Simulation summary

GaAl (space group I41/amd) by r2SCAN => size of the Al NMR quadrupolar coupling CQ 0.585 MHz, Al NQR frequency ν_NQR (highest line) 0.176 MHz
La2Zn3Al6 (space group P-62m) by r2SCAN => size of the Zn NMR quadrupolar coupling CQ 1.58 MHz, Zn NQR frequency ν_NQR (highest line) 0.434 MHz
CaMg2(PO4)2 (space group P-3) by r2SCAN => size of the Mg NMR quadrupolar coupling CQ 5.73 MHz, Mg NQR frequency ν_NQR (highest line) 1.72 MHz, principal EFG component Vzz at the P site -1.02 ×10²¹ V/m², phosphorus electric field gradient (EFG) asymmetry parameter 0.00
BaScBi2 (space group C2/m) by r2SCAN+rVV10 => size of the Sc NMR quadrupolar coupling CQ 8.34 MHz, Sc NQR frequency ν_NQR (highest line) 1.69 MHz
Y2ScZrAs4 (space group P2/m) by r2SCAN => size of the Zr NMR quadrupolar coupling CQ 4.57 MHz, Zr NQR frequency ν_NQR (highest line) 1.34 MHz
Ti2MoSi6 (space group C222) by r2SCAN => size of the Mo NMR quadrupolar coupling CQ 1.24 MHz, Mo NQR frequency ν_NQR (highest line) 0.371 MHz
Rb3Sc3TiSe8 (space group R-3m) by r2SCAN+rVV10 => size of the Sc NMR quadrupolar coupling CQ 2.63 MHz, Sc NQR frequency ν_NQR (highest line) 0.559 MHz, principal EFG component Vzz at the Ti site -0.137 ×10²¹ V/m², titanium electric field gradient (EFG) asymmetry parameter 0.00, size of the Ti NMR quadrupolar coupling CQ 0.819 MHz, Ti NQR frequency ν_NQR (highest line) 0.175 MHz
Ti2NbV2B6 (space group Cmmm) by r2SCAN => size of the Nb NMR quadrupolar coupling CQ 35.9 MHz, Nb NQR frequency ν_NQR (highest line) 5.99 MHz, principal EFG component Vzz at the V site 2.27 ×10²¹ V/m², vanadium electric field gradient (EFG) asymmetry parameter 0.55, size of the V NMR quadrupolar coupling CQ 2.86 MHz, V NQR frequency ν_NQR (highest line) 0.593 MHz
ZrMn6GaSn5 (space group P-6m2) by r2SCAN => size of the Mn NMR quadrupolar coupling CQ 28.8 MHz, Mn NQR frequency ν_NQR (highest line) 8.21 MHz, principal EFG component Vzz at the Ga site -7.10 ×10²¹ V/m², gallium electric field gradient (EFG) asymmetry parameter 0.50, size of the Ga NMR quadrupolar coupling CQ 29.4 MHz, Ga NQR frequency ν_NQR (highest line) 15.3 MHz
Ti4Nb4Ru (space group Fmmm) by r2SCAN => size of the Ru NMR quadrupolar coupling CQ 29.1 MHz, Ru NQR frequency ν_NQR (highest line) 8.29 MHz
RbNaPbCl6 (space group P312) by r2SCAN+rVV10 => size of the Cl NMR quadrupolar coupling CQ 37.5 MHz, Cl NQR frequency ν_NQR (highest line) 18.8 MHz
SrNbVO6 (space group P3) by r2SCAN => size of the Nb NMR quadrupolar coupling CQ 60.9 MHz, Nb NQR frequency ν_NQR (highest line) 10.2 MHz, principal EFG component Vzz at the V site 2.14 ×10²¹ V/m², vanadium electric field gradient (EFG) asymmetry parameter 0.00, size of the V NMR quadrupolar coupling CQ 2.69 MHz, V NQR frequency ν_NQR (highest line) 0.576 MHz
EuPd3Al2 (space group P6/mmm) by r2SCAN => size of the Pd NMR quadrupolar coupling CQ 98.1 MHz, Pd NQR frequency ν_NQR (highest line) 29.4 MHz, principal EFG component Vzz at the Al site -2.45 ×10²¹ V/m², aluminum electric field gradient (EFG) asymmetry parameter 0.00, size of the Al NMR quadrupolar coupling CQ 8.70 MHz, Al NQR frequency ν_NQR (highest line) 2.61 MHz
Ta2VTe6 (space group C2/m) by r2SCAN+rVV10 => size of the V NMR quadrupolar coupling CQ 3.20 MHz, V NQR frequency ν_NQR (highest line) 0.631 MHz
BaZnTeO5 (space group C2/c) by r2SCAN => size of the Zn NMR quadrupolar coupling CQ 6.06 MHz, Zn NQR frequency ν_NQR (highest line) 1.67 MHz, principal EFG component Vzz at the Te site 15.8 ×10²¹ V/m², tellurium electric field gradient (EFG) asymmetry parameter 0.18
LaNi4In (space group Cmmm) by r2SCAN => size of the In NMR quadrupolar coupling CQ 231 MHz, In NQR frequency ν_NQR (highest line) 38.4 MHz
Au2GaBi (space group Pmmn) by r2SCAN => size of the Bi NMR quadrupolar coupling CQ 134 MHz, Bi NQR frequency ν_NQR (highest line) 22.4 MHz
La2CuFeO6 (space group R-3) by r2SCAN+U => size of the Cu NMR quadrupolar coupling CQ 0.300 MHz, Cu NQR frequency ν_NQR (highest line) 0.150 MHz, principal EFG component Vzz at the Fe site 0.79 ×10²¹ V/m², iron electric field gradient (EFG) asymmetry parameter 0.00, principal EFG component Vzz at the O site 7.60 ×10²¹ V/m², oxygen electric field gradient (EFG) asymmetry parameter 0.13
BaCu2As4 (space group Fddd) by r2SCAN => size of the Cu NMR quadrupolar coupling CQ 9.68 MHz, Cu NQR frequency ν_NQR (highest line) 4.84 MHz, principal EFG component Vzz at the As site -24.1 ×10²¹ V/m², arsenic electric field gradient (EFG) asymmetry parameter 0.70, size of the As NMR quadrupolar coupling CQ 181 MHz, As NQR frequency ν_NQR (highest line) 97.7 MHz
Pt2Mo-type VNi2 (space group Immm) by r2SCAN => size of the Ni NMR quadrupolar coupling CQ 7.32 MHz, Ni NQR frequency ν_NQR (highest line) 3.71 MHz
TbPdGa2 (space group Cmcm) by r2SCAN => size of the Ga NMR quadrupolar coupling CQ 16.0 MHz, Ga NQR frequency ν_NQR (highest line) 8.08 MHz
RbScGeS3 (space group P21/m) by r2SCAN+rVV10 => size of the Sc NMR quadrupolar coupling CQ 1.28 MHz, Sc NQR frequency ν_NQR (highest line) 0.249 MHz, principal EFG component Vzz at the Ge site -9.48 ×10²¹ V/m², germanium electric field gradient (EFG) asymmetry parameter 0.24, size of the Ge NMR quadrupolar coupling CQ 44.9 MHz, Ge NQR frequency ν_NQR (highest line) 7.46 MHz
SrSc2Pt3 (space group P4/mmm) by r2SCAN => size of the Sc NMR quadrupolar coupling CQ 6.11 MHz, Sc NQR frequency ν_NQR (highest line) 1.31 MHz
MnCr2VO6 (space group P1) by r2SCAN+U => size of the V NMR quadrupolar coupling CQ 9.00 MHz, V NQR frequency ν_NQR (highest line) 1.93 MHz